Calculated properties

vdW-DF2 gives HfTi5Cr2N8 (space group I4/mmm) (remark: not the ground state; doubtful: it includes the strain energy of another functional's geometry) an enthalpy of mixing ΔH_mix from the P4/mmm end members Ti3CrN4 and Hf3CrN4 of 9.020 meV atom⁻¹.
WC predicts that Hf3Ti3Cr2N8 (space group Immm) (remark: doubtful: it includes the strain energy of another functional's geometry) has an enthalpy of mixing ΔH_mix from the P4/mmm end members Ti3CrN4 and Hf3CrN4 of 23.27 meV atom⁻¹.